Computed values

formula & space group & system & theory & CBM depth below vacuum [eV] \\
\hline
AlInSc$_{2}$N$_{4}$(010) surface & C2/m, #12 & slab thickness = 7.9 Å & PBEsol & 3.28 \\
Y2Se3 & R-3m & sheet, 2 layers & LDA & 5.02 \\